DFT results

| Crystal | System | Theory | Remark | Result |
|---|---|---|---|---|
| W(110) (clean surface) | reaction Zr(NMe2)4 → Zr(NMe2)3* + NMe2* (Zr(NMe2)4 = tetrakis(dimethylamido)zirconium), 1.13 nm² cell, gas at 10 Pa | transition-state theory on optB88-vdW//r2SCAN+rVV10 | r2SCAN+rVV10 missed its lab check on sticking probabilities; a higher saddle may lie on the way; crowded by its periodic images; with estimated vibrations | log10(k/s⁻¹) from the adsorbed state at 250 °C 9.7 |
| a-SiO2 slab with 4.1 surface OH per nm² | reaction O-[C4H12NSi]* + AlMe3 → O-AlMe2* + [C4H12NSi]Me (AlMe3 = trimethylaluminium) at a full inhibitor layer of bis(dimethylamino)dimethylsilane (bound by SiMe2(NMe2)2 + H* → SiC4H12N* + C2H7N; 2.1 per nm²), 1.45 nm² cell, gas at 10 Pa | transition-state theory on HSE06-D3(BJ)//r2SCAN+rVV10 | not checked against measurements; one patch of a glass that a learned potential made; the slab has a lower form; with estimated vibrations | log10(k/s⁻¹) from the adsorbed state at 250 °C -6.0 |
| a-Al2O3 slab with 7.2 surface OH per nm² | reaction O-H* + MoOF4 → O-MoOF3* + HF at a full inhibitor layer of aniline (bound by aniline + OH* → C6H6N* + H2O; 4.5 per nm²), less one molecule per cell,, 1.11 nm² cell, gas at 10 Pa | transition-state theory on rev-vdW-DF2//r2SCAN+rVV10 | not checked against measurements; a higher saddle may lie on the way; one patch of a glass that a learned potential made; the slab has a lower form; with estimated vibrations | log10(k/s⁻¹) from the adsorbed state at 400 °C 2.4 |
| a-HfO2 slab with 6.7 surface OH per nm² | reaction [C4H9S]* + Hf(NEtMe)4 → NEtMe* + [C4H9S]Hf(NEtMe)3 (Hf(NEtMe)4 = tetrakis(ethylmethylamido)hafnium) at a full inhibitor layer of butanethiol (bound by BuSH + OH* → C4H9S* + H2O; 3.3 per nm²), less one molecule per cell,, 1.19 nm² cell, gas at 10 Pa | transition-state theory on rev-vdW-DF2//r2SCAN+rVV10 | not checked against measurements; an unconfirmed saddle; one patch of a glass that a learned potential made; with estimated vibrations | log10(k/s⁻¹) from the adsorbed state at 250 °C -4.4 |
| amorphous Si3N4 with 4.3 NH2 and 4.3 NH per nm², carrying the product of N-H* + Ru(C6H6)(chd) → N-Ru(C6H6)(chd·H)* | reaction Ru(C6H6)(chd·H)* + H2 → RuH(C6H6)* + chd·H2, 1.16 nm² cell, gas at 10 Pa | transition-state theory on rev-vdW-DF2//r2SCAN+rVV10 | not checked against measurements; a lower path may exist; a spin crossing wasn't calculated; its edge-sharing tetrahedra may be unusually reactive; one patch of a glass that a learned potential made; the precursor's own reaction is doubtful; the slab has a lower form; with estimated vibrations | log10(k/s⁻¹) from the adsorbed state at 250 °C 6.4 |
| Ru(0001) (clean surface) | reaction Hf(MeCp)2Me(OMe) → C14H19HfO* + H* (by C-H scission; Hf(MeCp)2Me(OMe) = methoxo(methyl)bis(methylcyclopentadienyl)hafnium) at a full inhibitor layer of butylphosphonic acid (bound by BuPO3H2 → PC4H10O3* + ½ H2; 5.7 per nm²), 1.57 nm² cell, gas at 10 Pa | transition-state theory on optB88-vdW//r2SCAN+rVV10 | not checked against measurements; a surface atom is drawn up, over an unknown barrier; from a constrained structure, not a true saddle; the reference layer relaxed to a lower form; with estimated vibrations | log10(k/s⁻¹) from the adsorbed state at 250 °C -62.2 |
| Cu(111) (clean surface) | reaction Hf(NMe2)4 → Hf(NMe2)3* + NMe2* (Hf(NMe2)4 = tetrakis(dimethylamido)hafnium) at a full inhibitor layer of 3-hexyne (bound by hexyne → C6H9* + ½ H2; 2.7 per nm²), 1.48 nm² cell, gas at 10 Pa | transition-state theory on rev-vdW-DF2//r2SCAN+rVV10 | not checked against measurements; an unconfirmed saddle; with estimated vibrations | log10(k/s⁻¹) from the adsorbed state at 250 °C -11.7 |
| pristine (100) surface of TiN | reaction [C2H3O2]* + Ru(C6H6)(chd) → [C2H3O2]Ru(C6H6)* + chd (Ru(C6H6)(chd) = (benzene)(1,3-cyclohexadiene)ruthenium) at a full inhibitor layer of acetic acid (bound by AcOH → C2H3O2* + ½ H2; 5.6 per nm²), less one molecule per cell,, 1.78 nm² cell, gas at 10 Pa | transition-state theory on rev-vdW-DF2//r2SCAN+rVV10 | not checked against measurements; from a constrained structure, not a true saddle; its electronic state is in doubt; with estimated vibrations | log10(k/s⁻¹) from the adsorbed state at 250 °C -27.3 |
| bare Mo(110) | reaction MoOCl4 → MoOCl3* + Cl* at a full inhibitor layer of acetic acid (bound by AcOH → C2H3O* + O* + ½ H2; 3.9 per nm²), less one molecule per cell,, 1.54 nm² cell, gas at 10 Pa | transition-state theory on optB88-vdW//r2SCAN+rVV10 | not checked against measurements; from a constrained structure, not a true saddle; with estimated vibrations | log10(k/s⁻¹) from the adsorbed state at 400 °C 12.3 |
| amorphous Si2N2O slab bearing NH2 (1.7 nm⁻²), OH (3.4 nm⁻²) and NH (3.4 nm⁻²) | reaction N-H* + Ge2H6 → N-GeH2(GeH3)* + H2, 1.18 nm² cell, gas at 10 Pa | transition-state theory on ωB97M-V//r2SCAN+rVV10 | r2SCAN+rVV10 missed its lab check on sticking probabilities; its edge-sharing tetrahedra may be unusually reactive; one patch of a glass that a learned potential made; the slab has a lower form; with estimated vibrations | log10(k/s⁻¹) from the adsorbed state at 250 °C -7.4 |
| a-TiO2 slab with 4.1 surface OH per nm² | reaction [C6H6N]* + Ru(tmm)(CO)3 → [C6H6N]Ru(tmm)(CO)2* + CO (Ru(tmm)(CO)3 = tricarbonyl(trimethylenemethane)ruthenium) at a full inhibitor layer of aniline (bound by aniline + OH* → C6H6N* + H2O; 2.7 per nm²), less one molecule per cell,, 1.46 nm² cell, gas at 10 Pa | transition-state theory on HSE06-D3(BJ)//r2SCAN+rVV10 | not checked against measurements; from a constrained structure, not a true saddle; one patch of a glass that a learned potential made; with estimated vibrations | log10(k/s⁻¹) from the adsorbed state at 250 °C -7.1 |